Calculated properties

r²SCAN+rVV10 predicts that a surface Co atom (bonded to 9 Co, and to O and C of the adsorbate; 0.1 Å above the adsorbate-free surface's top heavy atom; one of 3 alike) beside intact adsorbed W(CO)6 on bare Co(0001) (coverage 1.19 per nm²) (remark: at best metastable, as a reacted form is lower) has a length of the shortest cobalt–cobalt bond of 2.43 Å, a longest Co–Co bond length of 2.52 Å, a Co(surface)-O(adsorbate) bond distance of 2.22 Å and a Co(surface)-C(adsorbate) bond distance of 2.32 Å.